Calculated properties

trigonal CaAl<sub>2</sub>Si<sub>2</sub> (space group P-3m1), keeping the SrAl<sub>2</sub>Si<sub>2</sub> lattice | DFT (PBEsol) | mean nearest-neighbour distance: 2.645 Å | mean distance between the calcium site and the 6 closest atoms: 3.106 Å
cubic Li<sub>3</sub>Au (space group Fm-3m), under uniaxial strain of +3% in the [001] direction, other dimensions fixed | DFT (r2SCAN) | mean nearest-neighbour distance: 2.736 Å | minimum first-shell distance around Li: 2.736 Å | longest Li–neighbour distance in the first coordination sphere: 2.736 Å
cubic Sc<sub>3</sub>InB (space group Pm-3m), keeping the Sc<sub>3</sub>InN lattice | DFT (PBEsol) | mean nearest-neighbour distance: 2.391 Å | mean distance between the boron site and the 6 closest atoms: 2.208 Å
rock-salt HfC (space group Fm-3m), under uniaxial strain of +3% in the [001] direction, other dimensions fixed | DFT (PBEsol) | mean nearest-neighbour distance: 2.303 Å | minimum first-shell distance around C: 2.303 Å | longest C–neighbour distance in the first coordination sphere: 2.373 Å
tetragonal MoCo<sub>2</sub>Al (space group P4/mmm), keeping the NbCo<sub>2</sub>Al lattice | DFT (PBEsol) | mean nearest-neighbour distance: 2.509 Å | mean distance between the molybdenum site and the 12 closest atoms: 2.669 Å
cubic SrF<sub>2</sub> (space group Fm-3m), (110) plane strained biaxially by +1.5%, remaining dimensions unchanged | DFT (PBEsol) | mean nearest-neighbour distance: 2.514 Å | minimum first-shell distance around Sr: 2.514 Å | longest Sr–neighbour distance in the first coordination sphere: 2.531 Å
zinc-blende AlP (space group F-43m), shear strain of +1.2% between the [110] and [001] directions | DFT (PBEsol) | mean nearest-neighbour distance: 2.363 Å | minimum first-shell distance around P: 2.363 Å | longest P–neighbour distance in the first coordination sphere: 2.373 Å
YTl (space group Pm-3m), on the lattice of MgTl | DFT (PBEsol) | mean nearest-neighbour distance: 3.133 Å | mean distance between the yttrium site and the 8 closest atoms: 3.133 Å
hexagonal VNb<sub>2</sub>CN<sub>2</sub> (space group P-6m2), keeping the TaNb<sub>2</sub>CN<sub>2</sub> lattice | DFT (PBEsol) | mean nearest-neighbour distance: 2.200 Å | mean distance between the vanadium site and the 6 closest atoms: 2.150 Å
Ba (space group Im-3m), +2.4% uniaxial strain along [111], other dimensions held | DFT (PBEsol) | mean nearest-neighbour distance: 4.239 Å | minimum first-shell distance around Ba: 4.239 Å | longest Ba–neighbour distance in the first coordination sphere: 4.329 Å
trigonal Mo<sub>2</sub>ZrCN<sub>2</sub> (space group P3m1), keeping the Hf<sub>2</sub>ZrCN<sub>2</sub> lattice | DFT (r2SCAN) | mean nearest-neighbour distance: 2.225 Å | mean distance between the molybdenum site and the 6 closest atoms: 2.278 Å
cubic MgNiSb (space group F-43m), keeping the MgPdSb lattice | DFT (PBEsol) | mean nearest-neighbour distance: 2.714 Å | mean distance between the nickel site and the 8 closest atoms: 2.714 Å
orthorhombic WNbC<sub>2</sub> (space group Pmm2), keeping the WVC<sub>2</sub> lattice | DFT (PBEsol) | mean nearest-neighbour distance: 2.127 Å | mean distance between the niobium site and the 6 closest atoms: 2.168 Å
rhombohedral NaInO<sub>2</sub> (space group R-3m), under uniaxial strain of +1% in the [0001] direction, other dimensions fixed | DFT (PBEsol) | mean nearest-neighbour distance: 2.273 Å | minimum first-shell distance around In: 2.213 Å | longest In–neighbour distance in the first coordination sphere: 2.213 Å
cubic W (space group Im-3m), (001) plane strained biaxially by -3%, remaining dimensions unchanged | DFT (PBEsol) | mean nearest-neighbour distance: 2.676 Å | minimum first-shell distance around W: 2.676 Å | longest W–neighbour distance in the first coordination sphere: 2.676 Å
ZrVN (space group P4/nmm), on the lattice of TaVN | DFT (PBEsol) | mean nearest-neighbour distance: 2.083 Å | mean distance between the zirconium site and the 5 closest atoms: 2.177 Å
tetragonal ZrGeSb (space group P4/nmm), keeping the TiGeSb lattice | DFT (PBEsol) | mean nearest-neighbour distance: 2.725 Å | mean distance between the zirconium site and the 9 closest atoms: 2.805 Å
diamond cubic Sn, (001) plane strained biaxially by +4.5%, remaining dimensions unchanged | DFT (r2SCAN) | mean nearest-neighbour distance: 2.930 Å | minimum first-shell distance around Sn: 2.930 Å | longest Sn–neighbour distance in the first coordination sphere: 2.930 Å
rutile GeO<sub>2</sub> (space group P4<sub>2</sub>/mnm), (001) plane strained biaxially by +1.5%, remaining dimensions unchanged | DFT (PBEsol) | mean nearest-neighbour distance: 1.891 Å | minimum first-shell distance around Ge: 1.891 Å | longest Ge–neighbour distance in the first coordination sphere: 1.957 Å
cubic SnSb (space group Fm-3m), keeping the SnAs lattice | DFT (PBEsol) | mean nearest-neighbour distance: 2.856 Å | mean distance between the antimony site and the 6 closest atoms: 2.856 Å
Ru2Ti3 (space group I4/mmm), on the lattice of Ru2Al3 | DFT (PBEsol) | mean nearest-neighbour distance: 2.573 Å | mean distance between the titanium site and the 14 closest atoms: 2.774 Å
ZrRuN (space group P4/nmm), on the lattice of ZrWN | DFT (PBEsol) | mean nearest-neighbour distance: 2.114 Å | mean distance between the ruthenium site and the 5 closest atoms: 2.156 Å
zinc-blende ZnS (space group F-43m), under uniaxial strain of +3% in the [001] direction, other dimensions fixed | DFT (PBEsol) | mean nearest-neighbour distance: 2.344 Å | minimum first-shell distance around S: 2.344 Å | longest S–neighbour distance in the first coordination sphere: 2.344 Å
antiperovskite Ni<sub>3</sub>CdN, (001) plane strained biaxially by +3%, remaining dimensions unchanged | DFT (PBEsol) | mean nearest-neighbour distance: 2.087 Å | minimum first-shell distance around N: 1.899 Å | longest N–neighbour distance in the first coordination sphere: 1.955 Å